Simulation summary

## AlGaSb2 [P-4m2], Ru at an interstitial site, ordered compound, μi set to the pure elements
r2SCAN+rVV10 with HSE06 band edges results
remark: a lower state may be missing; not checked against measurements
E_form (EF at midgap): 2.11 eV
lowest-formation-energy charge state at midgap: 0.00 e

## rock-salt lead selenide, Na at an interstitial site, using elemental reference phases for the atomic chemical potentials
HSE06 hybrid DFT results
remark: a lower state may be missing; not checked against measurements
E_form (EF at midgap): -0.12 eV
lowest-formation-energy charge state at midgap: 1 e
E_form at the VBM (q = +1): -0.48 eV

## ceria (CeO2), substitutional Mn impurity at the Ce site, using elemental reference phases for the atomic chemical potentials
HSE06 hybrid DFT results
remark: a hybrid suits this metal reservoir poorly; not checked against measurements
E_form (EF at midgap): 7.72 eV
lowest-formation-energy charge state at midgap: -1 e
E_form at the VBM (q = +3): 5.84 eV
E_form at the VBM (q = +2): 6.07 eV
E_form at the VBM (q = +1): 6.92 eV
E_form at the VBM (q = -1): 9.54 eV

## Al3InP4 [P-43m], substitutional Sc impurity at the Al site, ordered compound, μi set to the pure elements
HSE06 hybrid DFT results
remark: a hybrid suits this metal reservoir poorly; not checked against measurements
E_form (EF at midgap): -0.51 eV
lowest-formation-energy charge state at midgap: 0.00 e
E_form at the VBM (q = 0): -0.51 eV

## stibnite antimony trisulfide [Pnma], substitutional Al impurity at the Sb site, substitutional on Wyckoff site 4c, surrounded by 5 sulfur atoms at a mean 2.70 Å, atoms taken from and returned to the pure elements
r2SCAN+rVV10 with HSE06 band edges results
remark: a lower state may be missing; not checked against measurements
E_form (EF at midgap): -1.73 eV
lowest-formation-energy charge state at midgap: 0.00 e

## Al2AsSb [P-4m2], substitutional vanadium impurity at the Al site, ordered compound, μi set to the pure elements
r2SCAN+rVV10 with HSE06 band edges results
remark: not checked against measurements
E_form (EF at midgap): 1.16 eV
lowest-formation-energy charge state at midgap: 0.00 e

## MgZnSe2 [P-4m2], B on Mg's site, an ordered alloy, with the pure elements as reservoirs
HSE06 hybrid DFT results
remark: not checked against measurements
E_form (EF at midgap): 3.44 eV
lowest-formation-energy charge state at midgap: 1 e
E_form at the VBM (q = +1): 1.97 eV

## AlAs4In3 [P-43m], substitutional Pd impurity at the Al site, ordered compound, μi set to the pure elements
r2SCAN+rVV10 with HSE06 band edges results
remark: not checked against measurements
E_form (EF at midgap): 2.56 eV
lowest-formation-energy charge state at midgap: 0.00 e

## orthorhombic lead zirconate, substitutional Cd impurity at the Zr site, using elemental reference phases for the atomic chemical potentials
HSE06 hybrid DFT results
remark: a hybrid suits this metal reservoir poorly; not checked against measurements
E_form (EF at midgap): 7.43 eV
lowest-formation-energy charge state at midgap: -2 e
E_form at the VBM (q = 0): 10.03 eV
E_form at the VBM (q = -2): 11.35 eV

## HfZrO4 (HZO) [P-1], substitutional Be impurity at the Hf site, ordered compound, μi set to the pure elements
rev-vdW-DF2 with HSE06 band edges results
remark: not checked against measurements
E_form (EF at midgap): 5.44 eV
lowest-formation-energy charge state at midgap: -2 e

## MgSe4Zn3 [P-43m], Cu at an interstitial site, ordered compound, μi set to the pure elements
HSE06 hybrid DFT results
remark: a lower state may be missing; not checked against measurements
E_form (EF at midgap): 0.82 eV
lowest-formation-energy charge state at midgap: 1 e
E_form at the VBM (q = +1): -0.50 eV

## β-silicon nitride [P6_3/m], substitutional Nb impurity at the Si site, using elemental reference phases for the atomic chemical potentials
HSE06 hybrid DFT results
remark: a hybrid suits this metal reservoir poorly; not checked against measurements
E_form (EF at midgap): 2.69 eV
lowest-formation-energy charge state at midgap: 0.00 e
E_form at the VBM (q = +1): 0.14 eV
E_form at the VBM (q = 0): 2.69 eV
E_form at the VBM (q = -1): 6.60 eV
E_form at the VBM (q = -2): 11.74 eV

## antimonselite (antimony selenide), substitutional Ti impurity at the Sb site, substitutional on Wyckoff site 4c, surrounded by 5 selenium atoms at a mean 2.84 Å, atoms taken from and returned to the pure elements
r2SCAN+rVV10 with HSE06 band edges results
remark: a lower state may be missing; not checked against measurements
E_form (EF at midgap): -2.30 eV
lowest-formation-energy charge state at midgap: 1 e

## Pb2ZrTiO6 (PZT 50/50) [R3m], substitutional Re impurity at the Zr site, using elemental reference phases for the atomic chemical potentials
rev-vdW-DF2 with HSE06 band edges results
remark: not checked against measurements
E_form (EF at midgap): 5.87 eV
lowest-formation-energy charge state at midgap: 3 e

## alpha-quartz germanium dioxide, substitutional Ce impurity at the Ge site, using elemental reference phases for the atomic chemical potentials
r2SCAN with HSE06 band edges results
remark: not converged with the cell's size; not checked against measurements
E_form (EF at midgap): -3.83 eV
lowest-formation-energy charge state at midgap: 0.00 e

## MgSe8Zn7 [F-43m], Cr at an interstitial site, ordered compound, μi set to the pure elements
rev-vdW-DF2 with HSE06 band edges results
remark: a lower state may be missing; not checked against measurements
E_form (EF at midgap): 2.19 eV
lowest-formation-energy charge state at midgap: 1 e

## MgO2Zn [Pmc2_1], substitutional Cr impurity at the Mg site, ordered compound, μi set to the pure elements
HSE06 hybrid DFT results
remark: a hybrid suits this metal reservoir poorly; not checked against measurements
E_form (EF at midgap): 1.35 eV
lowest-formation-energy charge state at midgap: 1 e
E_form at the VBM (q = +2): -2.44 eV
E_form at the VBM (q = +1): -0.59 eV
E_form at the VBM (q = 0): 2.67 eV

## luzonite-type AlAs4Ga3, substitutional Ni impurity at the Ga site, ordered compound, μi set to the pure elements
r2SCAN with HSE06 band edges results
remark: not checked against measurements
E_form (EF at midgap): 1.52 eV
lowest-formation-energy charge state at midgap: -1 e

## AlSb [F-43m], vanadium (V, which isn't a vacancy) on Al's site, with the pure elements as reservoirs
rev-vdW-DF2 with HSE06 band edges results
remark: not checked against measurements
E_form (EF at midgap): 1.82 eV
lowest-formation-energy charge state at midgap: 0.00 e

## zinc-blende cadmium telluride [F-43m], Li at an interstitial site, using elemental reference phases for the atomic chemical potentials
HSE06 hybrid DFT results
remark: a lower state may be missing; not checked against measurements
E_form (EF at midgap): -1.12 eV
lowest-formation-energy charge state at midgap: 1 e
E_form at the VBM (q = +1): -1.91 eV

## ferroelectric lithium tantalate [R3c], substitutional Sr impurity at the Ta site, using elemental reference phases for the atomic chemical potentials
rev-vdW-DF2 with HSE06 band edges results
remark: not converged with the cell's size; not checked against measurements
E_form (EF at midgap): 5.54 eV
lowest-formation-energy charge state at midgap: -3 e

## 3R-molybdenum disulfide, substitutional Ce impurity at the Mo site, using elemental reference phases for the atomic chemical potentials
HSE06 hybrid DFT results
remark: a hybrid suits this metal reservoir poorly; not checked against measurements
E_form (EF at midgap): -0.27 eV
lowest-formation-energy charge state at midgap: -2 e
E_form at the VBM (q = -1): 0.71 eV
E_form at the VBM (q = -2): 1.03 eV

## hafnon (hafnium silicate), substitutional Ru impurity at the Si site, using elemental reference phases for the atomic chemical potentials
rev-vdW-DF2 with HSE06 band edges results
remark: not checked against measurements
E_form (EF at midgap): 8.92 eV
lowest-formation-energy charge state at midgap: 0.00 e

## BiSbTe3 [P2/m], substitutional Au impurity at the Bi site, ordered compound, μi set to the pure elements
r2SCAN+rVV10 with HSE06 band edges results
remark: an unsure finite-size correction; not checked against measurements
E_form (EF at midgap): 0.76 eV
lowest-formation-energy charge state at midgap: -2 e